Crystal  System  Functional  Remark  Result
aqueous oxidation of the Si-B bond of SiH2(OH)-BH3⁻ (a cluster model of boron-doped silicon) by H2O2 with F⁻  one-step oxidation mechanism, with 3 additional explicit waters, etchant as a preformed complex at 1 M  DLPNO-CCSD(T)/CBS//B3LYP-D4 plus ωB97M-V/SMD solvation  this method missed its lab check; continuum solvation is poor at so high a charge  Gibbs energy of activation at 25 °C taken as the largest increase from the reactants or any preceding minimum 133.8 kJ/mol; log10 k (Eyring, per bond, k in s⁻¹, 25 °C, 1 M preassociated etchant) -10.6
HF attack on cluster-modeled low-k organosilicate (Si(CH$_{3}$)(OH)$_{2}$-OSiH$_{3}$) in water with Si-O bond rupture  explicit solvation by 4 further H2O, 1 mol dm⁻³ etchant, by an associative mechanism  ωB97M-V/C-PCM//B3LYP-D4  this method missed its lab check  Gibbs energy of activation at 25 °C taken as the largest increase from the reactants or any preceding minimum 70.9 kJ/mol; base-10 logarithm of the per-bond Eyring rate in s⁻¹ at 25 °C and an etchant concentration of 1 mol L⁻¹ 0.4
the aqueous cleavage of the Si-O bond of Si(CH=CH2)(CH3)2-OSiH3 (a cluster model of a silylated oxide or low-k film) by water (helped by H3PO4)  3 further explicit waters, etchant at 1 mol/L, associative path  ωB97M-V/C-PCM//B3LYP-D4  this method missed its lab check  Gibbs energy of activation at 25 °C taken as the largest increase from the reactants or any preceding minimum 117.4 kJ/mol; base-10 logarithm of the per-bond Eyring rate in s⁻¹ at 25 °C and an etchant concentration of 1 mol L⁻¹ -7.8
HF attack on a Sn(OH)-OSnOH cluster representing SnO with Sn–O bond rupture in aqueous medium  3 extra explicit H2O, [etchant] = 1 M, incoming ligand coordinates to the metal first  r2SCAN-D4/SMD//B3LYP-D4  this method missed its lab check; rough, as its top isn't a saddle; the metal has fewer neighbors than in many solids, so may react far more easily than its film; the metal may hold too few waters; ωB97M-V's barriers on metals are below measured ones; forms with a further bridge, which can be much lower, were left out  Gibbs energy of activation at 25 °C taken as the largest increase from the reactants or any preceding minimum 32.8 kJ/mol; base-10 logarithm of the per-bond Eyring rate in s⁻¹ at 25 °C and an etchant concentration of 1 mol L⁻¹ 7.0
Si–N bond-breaking reaction between OH⁻ and a cluster mimicking silicon nitride (SiF$_{3}$-NHSiH$_{3}$) under aqueous conditions  6 additional explicit water molecules, 1 M etchant, associative mechanism, second alternative to the lowest pathway found  ωB97M-V/SMD//B3LYP-D4  this method missed its lab check; ωB97M-V's Si-N barriers are far below those from measured etch rates  Gibbs energy of activation at 25 °C taken as the largest increase from the reactants or any preceding minimum 65.4 kJ/mol
Si–H bond oxidation in SiH(OH)$_{2}$-H by aqueous peracetic acid (PAA)  microsolvated by 3 additional H2O, etchant at 1 M, multistep oxidative route, not the lowest identified  ωB97M-V/C-PCM//B3LYP-D4  this method missed its lab check  Gibbs energy of activation at 25 °C taken as the largest increase from the reactants or any preceding minimum 113.2 kJ/mol
aqueous Ge-O scission with H$_{3}$PO$_{4}$ as the etching species (Ge(OH)$_{3}$-OSiH$_{3}$ cluster for SiGe oxide)  no additional explicit H2O molecules, 1 mol/L etchant, associative route  ωB97M-V/C-PCM//B3LYP-D4  this method missed its lab check  Gibbs energy of activation at 25 °C taken as the largest increase from the reactants or any preceding minimum 36.7 kJ/mol; base-10 logarithm of the per-bond Eyring rate in s⁻¹ at 25 °C and an etchant concentration of 1 mol L⁻¹ 6.4
acid hydrolysis of the Si–Ge bond in the SiGe cluster model SiH(OH)$_{2}$-GeH$_{3}$ by aqueous H$_{3}$O⁺  adduct-free direct pathway, 1 M etchant, 3 added explicit waters  r2SCAN-D4/SMD//B3LYP-D4  this method missed its lab check; probably too high, as the hydronium must stay beside the bond; ωB97M-V's barriers for Ge and SiGe are far above those from measured etch rates  Gibbs energy of activation at 25 °C taken as the largest increase from the reactants or any preceding minimum 114.6 kJ/mol; base-10 logarithm of the per-bond Eyring rate in s⁻¹ at 25 °C and an etchant concentration of 1 mol L⁻¹ -7.3
H$_{3}$PO$_{4}$ attack on a Si(OH)$_{3}$-OSiH$_{3}$ cluster representing SiO$_{2}$ with Si–O bond rupture in aqueous medium  explicit solvation by 6 further H2O, 1 mol dm⁻³ etchant, by an associative mechanism  LC-ωPBE-D3(BJ)/SMD//B3LYP-D4  this method missed its lab check  Gibbs energy of activation at 25 °C taken as the largest increase from the reactants or any preceding minimum 70.9 kJ/mol; base-10 logarithm of the per-bond Eyring rate in s⁻¹ at 25 °C and an etchant concentration of 1 mol L⁻¹ 0.4
the aqueous cleavage of the Mo-N bond of MoO2(OH)-NHMoO2OH (a cluster model of the oxidised surface of a nitride of Mo) by H2O2 (keeping its O-O bond)  3 further explicit waters, etchant at 1 mol/L, a path on which the metal first binds the new group  r2SCAN-D4/SMD//B3LYP-D4  this method missed its lab check; the metal has fewer neighbors than in many solids, so may react far more easily than its film; the metal may hold too few waters; ωB97M-V's barriers on metals are below measured ones; forms with a further bridge, which can be much lower, were left out  Gibbs energy of activation at 25 °C taken as the largest increase from the reactants or any preceding minimum 6.9 kJ/mol; base-10 logarithm of the per-bond Eyring rate in s⁻¹ at 25 °C and an etchant concentration of 1 mol L⁻¹ 11.6
the aqueous cleavage of the Ge-Ge bond of GeH2-Ge on an edge of a ten-atom cage cut from germanium and capped with H, as on a (100) face (a cluster model of germanium) by OH⁻  3 further explicit waters, etchant at 1 mol/L, direct path with no adduct  r2SCAN-D4/SMD//B3LYP-D4  this method missed its lab check; ωB97M-V's barriers for Ge and SiGe are far above those from measured etch rates  Gibbs energy of activation at 25 °C taken as the largest increase from the reactants or any preceding minimum 96.5 kJ/mol; base-10 logarithm of the per-bond Eyring rate in s⁻¹ at 25 °C and an etchant concentration of 1 mol L⁻¹ -4.1
oxidation of the Si–Si bond in the silicon cluster model SiH(SiH$_{3}$)$_{2}$-SiH$_{3}$ by HO$_{2}$⁻ in aqueous solution  no further explicit waters, etchant at 1 mol/L, an alternative to the lowest path found, multistep oxidation  DLPNO-CCSD(T)/CBS//B3LYP-D4 plus ωB97M-V/SMD solvation  this method missed its lab check; rough, as a constrained structure stands in for a saddle; with so few waters the barrier may be far off  Gibbs energy of activation at 25 °C taken as the largest increase from the reactants or any preceding minimum 32.2 kJ/mol
aqueous cleavage of the Hf-O bond of Hf(OH)3-OY(OH)2(H2O) (a cluster model of doped or mixed HfO2) by F⁻  3 extra explicit H2O, [etchant] = 1 M, incoming ligand coordinates to the metal first  ωB97M-V/SMD//B3LYP-D4  this method missed its lab check; the metal has fewer neighbors than in many solids, so may react far more easily than its film; the metal may hold too few waters; ωB97M-V's barriers on metals are below measured ones; forms with a further bridge, which can be much lower, were left out  Gibbs energy of activation at 25 °C taken as the largest increase from the reactants or any preceding minimum 52.8 kJ/mol; base-10 logarithm of the per-bond Eyring rate in s⁻¹ at 25 °C and an etchant concentration of 1 mol L⁻¹ 3.5
aqueous cleavage of the Si-C bond of Si(OH)-CH2 at a corner of the cage Si4(CH2)6, whose other corners bear H (a cluster model of SiC) by water  3 additional explicit waters, pure water, dissociative mechanism  PBE0-D3(BJ)/SMD//B3LYP-D4  this method missed its lab check  Gibbs energy of activation at 25 °C taken as the largest increase from the reactants or any preceding minimum 194.8 kJ/mol; common logarithm of the transition-state theory (TST) rate per bond per second in pure water at 25 °C -21.3
aqueous-phase In–O bond scission by HF$_{2}$⁻ in the indium silicate model cluster [In(OH)$_{3}$-OSi(OH)$_{3}$]⁻  3 additional explicit water molecules, 1 M etchant, alternative to the lowest pathway found, incoming group binds to the metal first  LC-ωPBE-D3(BJ)/SMD//B3LYP-D4  this method missed its lab check; continuum solvation is poor at so high a charge; the metal has fewer neighbors than in many solids, so may react far more easily than its film; the metal may hold too few waters; ωB97M-V's barriers on metals are below measured ones; forms with a further bridge, which can be much lower, were left out  Gibbs energy of activation at 25 °C taken as the largest increase from the reactants or any preceding minimum 22.4 kJ/mol
the aqueous cleavage of the Si-N bond of Si(NH2)F2-N(SiH3)2 (a cluster model of silicon nitride) by H3PO4 with H3O⁺  3 further explicit waters, etchant at 1 mol/L, its parts already together, an alternative to the lowest path found, associative path  PBE0-D3(BJ)/SMD//B3LYP-D4  this method missed its lab check; rough, as a constrained structure stands in for a saddle; ωB97M-V's Si-N barriers are far below those from measured etch rates  Gibbs energy of activation at 25 °C taken as the largest increase from the reactants or any preceding minimum 32.1 kJ/mol
the aqueous cleavage of the Si-N bond of Si(NHSiH3)2F-NHSiH3 (a cluster model of silicon nitride) by two HF  3 further explicit waters, etchant at 1 mol/L, its parts already together, an alternative to the lowest path found, associative path  LC-ωPBE-D3(BJ)/SMD//B3LYP-D4  this method missed its lab check; ωB97M-V's Si-N barriers are far below those from measured etch rates  Gibbs energy of activation at 25 °C taken as the largest increase from the reactants or any preceding minimum 69.1 kJ/mol
HCl attack on an Y(OH)$_{2}$(H$_{2}$O)-OY(OH)$_{2}$(H$_{2}$O) cluster representing Y$_{2}$O$_{3}$ with Y–O bond rupture in aqueous medium  etchant conc. 1 M, its parts pre-associated, 3 added explicit waters, alternate to the lowest path located, metal takes up the entering group first  LC-ωPBE-D3(BJ)/SMD//B3LYP-D4  this method missed its lab check; the metal has fewer neighbors than in many solids, so may react far more easily than its film; the metal may hold too few waters; ωB97M-V's barriers on metals are below measured ones; forms with a further bridge, which can be much lower, were left out  Gibbs energy of activation at 25 °C taken as the largest increase from the reactants or any preceding minimum 51.1 kJ/mol
Ge–Si bond oxidation in Ge(OH)F$_{2}$-SiH$_{3}$ (SiGe model cluster) by aqueous HO$_{2}$⁻  3 further explicit waters, etchant at 1 mol/L, a second alternative to the lowest path found, multistep oxidation  PBE0-D3(BJ)/SMD//B3LYP-D4  this method missed its lab check; ωB97M-V's barriers for Ge and SiGe are far above those from measured etch rates  Gibbs energy of activation at 25 °C taken as the largest increase from the reactants or any preceding minimum 119.7 kJ/mol
oxidation of SiF$_{3}$–Ge(GeH$_{3}$)$_{3}$ (SiGe model cluster) at the Si–Ge bond by CH3COOOH(aq)  microsolvated by 3 additional H2O, etchant at 1 M, multistep oxidative route, not the lowest identified  ωB97M-V/SMD//B3LYP-D4  this method missed its lab check; ωB97M-V's barriers for Ge and SiGe are far above those from measured etch rates  Gibbs energy of activation at 25 °C taken as the largest increase from the reactants or any preceding minimum 55.2 kJ/mol
Si–H bond oxidation in SiH(OH)$_{2}$-H by aqueous H$_{2}$O$_{2}$  microsolvated by 3 additional H2O, etchant at 1 M, multistep oxidative route, not the lowest identified  ωB97M-V/SMD//B3LYP-D4  this method missed its lab check; probably too high, as this functional overestimates saddles with a long O-O bond  Gibbs energy of activation at 25 °C taken as the largest increase from the reactants or any preceding minimum 131.6 kJ/mol
Ge–Ge oxidation in GeH$_{2}$(GeH$_{3}$)–GeH$_{3}$ (Ge cluster model) by HO$_{2}$⁻(aq)  concerted oxidation with 2 additional explicit waters, etchant concentration 1 mol L⁻¹  ωB97M-V/C-PCM//B3LYP-D4  this method missed its lab check; ωB97M-V's barriers for Ge and SiGe are far above those from measured etch rates  Gibbs energy of activation at 25 °C taken as the largest increase from the reactants or any preceding minimum 110.7 kJ/mol; base-10 logarithm of the per-bond Eyring rate in s⁻¹ at 25 °C and an etchant concentration of 1 mol L⁻¹ -6.6
cleavage of the Si–N bond in the silicon nitride model cluster Si(NHSiH$_{3}$)(NH$_{2}$)$_{2}$-NHSiH$_{3}$ by aqueous HF$_{2}$⁻ in the presence of NH$_{4}$⁺  associative alternative to the most favorable pathway found, 1 M etchant as a preformed complex, 3 added explicit waters  ωB97M-V/SMD//B3LYP-D4  this method missed its lab check; ωB97M-V's Si-N barriers are far below those from measured etch rates  Gibbs energy of activation at 25 °C taken as the largest increase from the reactants or any preceding minimum 54.0 kJ/mol
Si–N bond cleavage in the silicon oxynitride cluster model Si(OSiH$_{3}$)$_{3}$-NHSiH$_{3}$ by H$_{3}$PO$_{4}$ together with H$_{3}$O⁺ in aqueous solution  associative reaction path, 1 M etchant as a preformed complex, 3 added explicit waters  LC-ωPBE-D3(BJ)/SMD//B3LYP-D4  this method missed its lab check; ωB97M-V's Si-N barriers are far below those from measured etch rates  Gibbs energy of activation at 25 °C taken as the largest increase from the reactants or any preceding minimum 34.8 kJ/mol; log10 k (Eyring, per bond, k in s⁻¹, 25 °C, 1 M preassociated etchant) 6.7
aqueous-phase Si–H bond breaking induced by F⁻ in the SiH(SiH$_{3}$)$_{2}$–H cluster representing Si  microsolvated by 6 extra waters, 1 mol/L etchant, direct reaction without forming an adduct, not the most favorable path found  ωB97M-V/C-PCM//B3LYP-D4  this method missed its lab check  Gibbs energy of activation at 25 °C taken as the largest increase from the reactants or any preceding minimum 127.2 kJ/mol
acid hydrolysis of the In–P bond in the InP cluster model In(OH)$_{2}$(H$_{2}$O)-PH$_{2}$ by aqueous H$_{3}$O⁺  6 additional explicit water molecules, 1 M etchant, hydrolysis  PBE0-D3(BJ)/SMD//B3LYP-D4  this method missed its lab check; the metal has fewer neighbors than in many solids, so may react far more easily than its film; the metal may hold too few waters; ωB97M-V's barriers on metals are below measured ones  Gibbs energy of activation at 25 °C taken as the largest increase from the reactants or any preceding minimum 67.4 kJ/mol; base-10 logarithm of the per-bond Eyring rate in s⁻¹ at 25 °C and an etchant concentration of 1 mol L⁻¹ 1.0
the aqueous cleavage of the Si-C bond of SiF3-CH2Cl (a cluster model of a low-k film, as made or after a plasma) by OH⁻  3 further explicit waters, etchant at 1 mol/L, associative path  r2SCAN-D4/SMD//B3LYP-D4  this method missed its lab check  Gibbs energy of activation at 25 °C taken as the largest increase from the reactants or any preceding minimum 111.6 kJ/mol; base-10 logarithm of the per-bond Eyring rate in s⁻¹ at 25 °C and an etchant concentration of 1 mol L⁻¹ -6.8
the aqueous oxidation of the Ge-Ge bond of Ge(OH)3-GeH3 (a cluster model of germanium) by H2O2 with HF  3 further explicit waters, etchant at 1 mol/L, its parts already together, an alternative to the lowest path found, multistep oxidation  r2SCAN-D4/SMD//B3LYP-D4  this method missed its lab check; rough, as a constrained structure stands in for a saddle; ωB97M-V's barriers for Ge and SiGe are far above those from measured etch rates  Gibbs energy of activation at 25 °C taken as the largest increase from the reactants or any preceding minimum 75.6 kJ/mol
Si-Sn bond breaking by HF$_{2}$⁻(aq) in SiGeSn modeled as a SiH$_{2}$(OH)-SnH$_{3}$ cluster  explicit solvation by 3 further H2O, 1 mol dm⁻³ etchant, by an associative mechanism  PBE0-D3(BJ)/SMD//B3LYP-D4  this method missed its lab check; rough, as its top isn't a saddle  Gibbs energy of activation at 25 °C taken as the largest increase from the reactants or any preceding minimum 51.0 kJ/mol; base-10 logarithm of the per-bond Eyring rate in s⁻¹ at 25 °C and an etchant concentration of 1 mol L⁻¹ 3.9
the aqueous cleavage of the Hf-O bond of Hf(OH)3-OHf(OH)3 (a cluster model of HfO2) by F⁻  4 further explicit waters, etchant at 1 mol/L, a path on which the metal first binds the new group  ωB97M-V/C-PCM//B3LYP-D4  this method missed its lab check; the metal has fewer neighbors than in many solids, so may react far more easily than its film; the metal may hold too few waters; ωB97M-V's barriers on metals are below measured ones; forms with a further bridge, which can be much lower, were left out  Gibbs energy of activation at 25 °C taken as the largest increase from the reactants or any preceding minimum 57.2 kJ/mol; base-10 logarithm of the per-bond Eyring rate in s⁻¹ at 25 °C and an etchant concentration of 1 mol L⁻¹ 2.8
aqueous reaction TiF$_{3}$-OSi(OH)$_{3}$ + HF (Ti–O cleavage, Ti silicate cluster model)  3 extra explicit H2O, [etchant] = 1 M, incoming ligand coordinates to the metal first  LC-ωPBE-D3(BJ)/SMD//B3LYP-D4  this method missed its lab check; the metal has fewer neighbors than in many solids, so may react far more easily than its film; the metal may hold too few waters; ωB97M-V's barriers on metals are below measured ones; forms with a further bridge, which can be much lower, were left out  Gibbs energy of activation at 25 °C taken as the largest increase from the reactants or any preceding minimum 36.7 kJ/mol; base-10 logarithm of the per-bond Eyring rate in s⁻¹ at 25 °C and an etchant concentration of 1 mol L⁻¹ 6.4
aqueous cleavage of the Si-As bond of SiH2(OH)-AsH2 (a cluster model of arsenic-doped silicon) by acid hydrolysis with H3O⁺  explicit solvation by 3 further H2O, 1 mol dm⁻³ etchant, by an associative mechanism  ωB97M-V/SMD//B3LYP-D4  this method missed its lab check; probably too high, as the hydronium must stay beside the bond  Gibbs energy of activation at 25 °C taken as the largest increase from the reactants or any preceding minimum 87.9 kJ/mol; base-10 logarithm of the per-bond Eyring rate in s⁻¹ at 25 °C and an etchant concentration of 1 mol L⁻¹ -2.6; per-bond log_10(k$_{TST}$/L mol⁻¹ s⁻¹) at 25 °C in the dilute limit -2.6